Compound & Symmetry & System & measured & Method & Remark & Result \\
\hline
Pb$_3$SiGe$_4$ & R3m & - & - & HLE17 & - & electronic DOS in a window of about ±0.2 eV centered on the Fermi energy 0.293 states/eV per atom \\
CaFeO$_4$ & I-4 & same cell size and shape as CaRuO$_4$ & - & r2SCAN+rVV10 & - & magnetic moment 0.00 μ_B/atom \\
Nb$_2$ZrTiN$_4$ & P3m1 & same cell size and shape as Hf$_2$ZrTiN$_4$ & - & HSEsol & - & computed bandgap 0.00 eV \\
Pd2In3 & P-3m1 & -1% uniaxial strain along [11-20] & - & r2SCAN meta-GGA & - & frequency of the lowest Γ-point optical mode (negative values denote imaginary frequencies) 90.82 cm-1 \\
Mn$_3$Rh & Pm-3m & under biaxial strain of +2.25% in the (001) plane & unstrained Mn3Rh (phase not stated): ordered moment 3.6 μB (for Mn, 77 K, neutron diffraction) & AM05 & - & electronic DOS in a window of about ±0.2 eV centered on the Fermi energy 1.452 states/eV per atom; average Fermi velocity 3.056 10⁵ m/s; maximum local spin moment 0.006 μ_B \\
Sc$_2$C & Fd-3m & - & - & r2SCAN meta-GGA & - & density 3.193 g cm⁻³; mean nearest-neighbour distance 2.288 angstrom; unit-cell parameter a 9.466 angstrom; mean distance between the scandium site and the 3 closest atoms 2.288 angstrom \\
NbVO$_5$ & Pmn2$_1$ & under biaxial strain of +0.8% in the (001) plane & - & r2SCAN meta-GGA & - & mean atomic volume 13.2 Å3/atom \\
Ti6IrSb & Pm-3 & - & - & rMS-RPBEl & - & mean atomic volume 16.6 Å3/atom \\
ScBiO$_4$ & P2/c & - & - & r2SCAN meta-GGA & - & computed bandgap 1.56 eV \\
Nb$_5$Cr & Cmmm & at a pressure of 15 GPa & - & PET-OMat-S (machine-learned potential) & without LO-TO splitting & ω$_{max}$(Γ) 277 cm-1 \\
PbC$_2$N$_2$S$_2$ & P-1 & - & PbC2N2S2 (C2/c): formation enthalpy 27.5 kcal/mol (298 K) & optB88-vdW & doubtful: it includes the strain energy of another functional's geometry & formation energy -0.04 eV atom⁻¹ \\
Bi$_2$WO$_6$ & Aea2 & at a pressure of 6 GPa & - & TASK & - & computed min. direct gap 2.453 eV \\
TiNb$_2$Ir$_9$ & P-3m1 & - & - & r2SCAN meta-GGA & - & electronic DOS in a window of about ±0.4 eV centered on the Fermi energy 0.448 states/eV per atom; Hill-averaged shear modulus G$_H$ 214.6 GPa; VRH Young's modulus 530.5 GPa; maximum zone-centre vibrational frequency of the computational cell 248.2 cm-1; ΔH$_{mix}$ relative to TiIr$_3$ (Pm-3m) and NbIr$_3$ (Pm-3m) -11.86 meV per atom; Poisson's ratio (Voigt–Reuss–Hill average) 0.236 \\
RbZnInBr$_6$ & P312 & - & - & PET-OMAD-S (machine-learned potential) & - & elastic tensor component C$_{44}$ 5.98 GPa; Poisson's ratio (Voigt–Reuss–Hill average) 0.311; polycrystalline longitudinal sound velocity 2.511 km/s; polycrystalline shear wave velocity 1.316 km/s; Debye temperature derived from elastic moduli 135.0 K \\
InAsO$_4$ & I4$_1$/amd & - & - & PET-OMAD-S (machine-learned potential) & - & elastic tensor component C$_{44}$ 58.22 GPa; Poisson's ratio (Voigt–Reuss–Hill average) 0.325; polycrystalline longitudinal sound velocity 6.064 km/s; polycrystalline shear wave velocity 3.089 km/s; Debye temperature derived from elastic moduli 445.7 K \\
CsNaMgO2 & C2/c & - & - & r2SCAN-L & - & conduction-band effective mass 0.36 mₑ \\
MgCdHgSe$_3$ & P3m1 & - & - & GLLB-SC & - & directional harmonic mean hole mass ⟨1/m$_h$*⟩⁻¹ 0.212 mₑ \\
Fe$_2$PtPd & P4/mmm & under biaxial strain of +0.8% in the (001) plane & - & DFT (PBEsol) & - & electronic DOS in a window of about ±0.2 eV centered on the Fermi energy 0.675 states/eV per atom; average Fermi velocity 4.452 10⁵ m/s; spin polarisation near the Fermi level -45.76 %; maximum local spin moment 2.945 μ_B; energy difference ΔE with respect to the unstrained lattice 1.376 meV per atom; direction-averaged in-plane stress σ$_{ip}$ (positive for tension) 2.101 GPa \\
Al$_5$AsSb$_4$ & I-4 & at a pressure of 1 GPa & - & HSE06 hybrid DFT & - & computed min. direct gap 2.235 eV \\
Y3GaSe2 & Immm & +2% biaxial strain in the (001) plane, other dimensions held & - & PET-OMAD-S (machine-learned potential) & - & energy difference ΔE with respect to the unstrained lattice 8.926 meV per atom; direction-averaged in-plane stress σ$_{ip}$ (positive for tension) 2.928 GPa \\
Ga$_4$PSb$_3$ & Cm & under biaxial strain of -2.4% in the (001) plane & - & r2SCAN meta-GGA & - & frequency of the lowest Γ-point optical mode (negative values denote imaginary frequencies) 38.41 cm-1 \\
Na2ZnGeS3Te & Cm & using the Ag2ZnGeS3Te cell parameters & - & r2SCAN meta-GGA & without LO-TO splitting & ω$_{max}$(Γ) 399 cm-1 \\
corundum V$_2$O$_3$ & - & under biaxial strain of +2% in the (11-20) plane & - & r2SCAN meta-GGA & doubtful & energy difference ΔE with respect to the unstrained lattice 5.794 meV per atom; direction-averaged in-plane stress σ$_{ip}$ (positive for tension) 5.556 GPa \\
Mn$_2$FeCoAl$_8$ & I4/mmm & - & - & DFT-LDA & - & electronic DOS in a window of about ±0.4 eV centered on the Fermi energy 0.599 states/eV per atom; spin polarisation near the Fermi level -25.97 %; maximum local spin moment 0.860 μ_B \\